DFT results

Ca2ZrTiO6 in P4/mmm
functional: PBE+D2
electron effective mass: 0.62 m_e

Mg2Zn2S3Se in P3m1
functional: r2SCAN meta-GGA
electron effective mass: 0.22 m_e

Al3As2Sb in P3m1
functional: DFT-LDA
electron effective mass: 0.09 m_e

tetragonal Ti₂SnBa₃O₉ in P4/mmm, No. 123
functional: r2SCAN meta-GGA
electron effective mass: 0.70 m_e

orthorhombic Ti₂ZrHfO₈ in Amm2, No. 38
functional: DFT (PBEsol)
remark: doubtful
electron effective mass: 1.01 m_e

rhombohedral SbFeO₃ in R3c, No. 161
functional: PBE+U
electron effective mass: 3.09 m_e

monoclinic lead pyrophosphate (Pb₂P₂O₇) in P2₁/c, No. 14, +4.5% biaxial strain in the (001) plane
functional: DFT (PBE)
electron effective mass: 0.90 m_e

Li5PS4Cl2 in Amm2
functional: DFT (PBEsol)
electron effective mass: 1.22 m_e

SnGeSe₂, 2D sheet, +1% biaxial strain in its plane
functional: revTPSS
electron effective mass: 0.20 m_e

tetragonal GeHf₅N₈ in I-4, No. 82, -2.25% biaxial strain in the (001) plane, other dimensions held
functional: DFT (PBE)
electron effective mass: 0.94 m_e

ScAlO3 in R3c, +2% uniaxial strain along [1-100]
functional: SCAN
remark: doubtful
electron effective mass: 5.84 m_e

orthorhombic CdPbSeTe in Pmm2, No. 25
functional: DFT (PBE)
electron effective mass: 0.28 m_e

monoclinic WTiO₅ in Pm, No. 6, -2% biaxial strain in the (001) plane
functional: DFT (PBEsol)
electron effective mass: 0.63 m_e

Sn2Ge2SeTe3 in Cm, +1.5% uniaxial strain along [001], other dimensions held
functional: r2SCAN meta-GGA
remark: doubtful
electron effective mass: 0.18 m_e

ZrCl4 in P2/c
functional: optB88-vdW
remark: doubtful
electron effective mass: 2.81 m_e

BiSbSTe2 in R3m
functional: PBEsol+D3(BJ)
remark: doubtful: the gap is so narrow that the bands may be inverted
electron effective mass: 0.26 m_e